DFT results

According to r²SCAN, BaCuAl3 intermetallic in I4mm has a density of 4.255 g/cm³, a nearest-neighbor distance averaged over all atoms of 2.756 angstrom, a lattice parameter along the a axis of 4.406 angstrom, a lattice constant c of 11.33 angstrom and an average Al-site bond length (first coordination sphere) of 2.594 angstrom. Measurements on ZnSe (F-43m) find a density of 5.263 g/cm³ (stilleite, cubic, 298 K, X-ray cell volume) and a = 5.661 Å (zincblende, 298 K). At the GGA-PBEsol level, zinc-blende ZnSe in F-43m shows a density of 5.371 g/cm³, a nearest-neighbor distance averaged over all atoms of 2.438 angstrom, a lattice parameter along the a axis of 5.631 angstrom and a shortest interatomic distance involving Zn of 2.438 angstrom. According to r²SCAN, In2SiGeO7 in Imma has a density of 6.667 g/cm³, a nearest-neighbor distance averaged over all atoms of 1.888 angstrom, a lattice parameter along the a axis of 6.690 angstrom, a b lattice parameter of 6.857 angstrom, a lattice constant c of 9.607 angstrom and a mean bond length at the Si site for 6-fold coordination of 1.793 angstrom. According to r2SCAN+D3(BJ), TiZrHfSeS5 in Cm has a density of 4.676 g/cm³, a nearest-neighbor distance averaged over all atoms of 2.490 angstrom, a lattice parameter along the a axis of 13.39 angstrom, a b lattice parameter of 3.593 angstrom, a lattice constant c of 8.527 angstrom and a conventional unit-cell parameter β of 105.4 °. At the GGA-PBEsol level, CuP (copper phosphide) in Cmcm shows a density of 5.379 g/cm³, a nearest-neighbor distance averaged over all atoms of 2.272 angstrom, a lattice parameter along the a axis of 3.731 angstrom, a b lattice parameter of 7.245 angstrom, a lattice constant c of 4.318 angstrom and an average distance from the Cu site to its 5 nearest neighbors of 2.351 angstrom. According to r²SCAN, BaSnTe2 (barium tin telluride) in R-3m has a density of 5.537 g/cm³, a nearest-neighbor distance averaged over all atoms of 3.322 angstrom, a lattice parameter along the a axis of 4.753 angstrom, a lattice constant c of 23.52 angstrom and an average distance from the Ba site to its 6 nearest neighbors of 3.482 angstrom. At the rVV10 level, Sb2AsP9 in P1 shows a density of 3.684 g/cm³, a nearest-neighbor distance averaged over all atoms of 2.352 angstrom, a lattice parameter along the a axis of 5.756 angstrom, a b lattice parameter of 6.796 angstrom, a lattice constant c of 7.246 angstrom and a mean bond length at the As site for 3-fold coordination of 2.458 angstrom. According to r²SCAN, SbGa2Al3As6 in P3m1 has a density of 4.471 g/cm³, a nearest-neighbor distance averaged over all atoms of 2.479 angstrom, a lattice parameter along the a axis of 4.022 angstrom, a lattice constant c of 20.99 angstrom and an average distance from the Sb site to its 4 nearest neighbors of 2.819 angstrom. According to r²SCAN, Ba2SrSnO (barium strontium tin oxide) in P4/mmm has a density of 5.321 g/cm³, a nearest-neighbor distance averaged over all atoms of 2.894 angstrom, a lattice parameter along the a axis of 5.431 angstrom, a lattice constant c of 5.259 angstrom, a mean bond length at the Ba site for 2-fold coordination of 2.715 angstrom and a mean bond length at the Sr site for 2-fold coordination of 2.629 angstrom. According to r²SCAN, NiAu4Cu intermetallic in P4/mmm has a density of 16.42 g/cm³, a nearest-neighbor distance averaged over all atoms of 2.652 angstrom, a lattice parameter along the a axis of 2.902 angstrom, a lattice constant c of 10.93 angstrom and an average distance from the Cu site to its 12 nearest neighbors of 2.748 angstrom. According to rev-vdW-DF2, LaTeCl in P63mc has a density of 5.031 g/cm³, a nearest-neighbor distance averaged over all atoms of 3.012 angstrom, a lattice parameter along the a axis of 4.770 angstrom, a lattice constant c of 10.12 angstrom and an average distance from the La site to its 6 nearest neighbors of 3.072 angstrom. According to r²SCAN, Ta3TiVN5 in P3m1 has a density of 11.64 g/cm³, a nearest-neighbor distance averaged over all atoms of 2.165 angstrom, a lattice parameter along the a axis of 2.898 angstrom, a lattice constant c of 13.97 angstrom and an average distance from the Ti site to its 6 nearest neighbors of 2.169 angstrom.